{"formula": "VInO4", "sg": "P-1", "case": "(11-1) face", "xc": "DFT-r2SCAN", "surface energy [J/m2]": 0.64}
{"formula": "Cr2Nb2C3", "sg": "R-3m", "case": "(0001) face", "xc": "DFT-r2SCAN", "surface energy [J/m2]": 1.66}
{"formula": "perovskite GaYO3", "case": "(120) face", "xc": "DFT-r2SCAN", "surface energy [J/m2]": 1.54}
{"formula": "Co2MnAl", "sg": "Fm-3m", "case": "(331) surface", "xc": "DFT-r2SCAN", "surface energy [J/m2]": 2.55}
{"formula": "Mn2NbAl", "sg": "Fm-3m", "case": "(110) surface", "xc": "DFT-PBEsol", "surface energy [J/m2]": 2.59}
{"formula": "LiCu3Ga4S8", "sg": "P-4", "case": "(111) surface", "xc": "DFT-r2SCAN", "remark": "may be polar", "surface energy [J/m2]": 0.76}
{"formula": "OsCuO3", "sg": "R-3c", "case": "(10-14) face", "xc": "DFT-r2SCAN", "surface energy [J/m2]": 1.13}
{"formula": "CsVWO6", "sg": "Ima2", "case": "(100) surface", "xc": "DFT-r2SCAN", "surface energy [J/m2]": 0.60}